With r²SCAN, we obtain for a Si dangling bond (backed by two N and one O) with added Cl near the interface of Si4O5N2 on Si(001) (1.9 Å into the a-Si₄O₅N₂ from interface 1) (remark: one site in one model; the site was built around H, so may be tight; a lower structure may be missing; not checked against measurements) a defect passivation energy with chemical potentials set by Cl₂ molecules (Fermi energy at Si midgap, negative if exothermic) of -2.86 eV and an energy change on passivation by HCl, giving off 1/2 H₂, with the Fermi level at the centre of the silicon band gap (negative if energy is released) of -1.89 eV.
With r²SCAN, we obtain for O vacancy with added Cl near the amorphous SiO₂/amorphous InGaZnO₄ interface (model 2) (2.3 Å into the a-InGaZnO₄ from interface 1) (remark: one site in one model; the defect moves or rebonds away from this site; an unsure charge correction; a lower structure may be missing; not checked against measurements) a DFT reaction energy of passivation against Cl₂ molecules, EF at mid-gap in amorphous InGaZnO₄ (negative values exothermic) of 0.12 eV and an E_reaction (passivation by HCl, −1/2 H₂) at EF = E_midgap of a-InGaZnO₄, negative for exothermic of 1.09 eV.
With HSE06, we obtain for an O vacancy with added Cl near the interface of amorphous HfO2 on amorphous In2O3 (6.5 Å into the amorphous In2O3 from interface 1) (remark: one site in one model; a lower structure may be missing; not checked against measurements) a DFT reaction energy of passivation against Cl₂ molecules, EF at mid-gap in amorphous In₂O₃ (negative values exothermic) of -1.03 eV and an E_reaction (passivation by HCl, −1/2 H₂) at EF = E_midgap of a-In₂O₃, negative for exothermic of -0.05 eV.
Calculations on an O vacancy with added Cl near the interface of amorphous Al2O3 on bixbyite In2O3(001) (1.2 Å into the amorphous Al2O3 from interface 1) with HSE06 (remark: one site in one model; a lower structure may be missing; not checked against measurements) yield an energy change on passivation, with atoms drawn from or returned to molecular Cl₂ and the Fermi energy at the bandgap center of bixbyite-phase In₂O₃ (negative if energy is released) of -0.47 eV and a passivation reaction energy (negative if exothermic) from HCl, releasing 1/2 H2 (Fermi level at mid-gap of bixbyite In2O3) of 0.51 eV.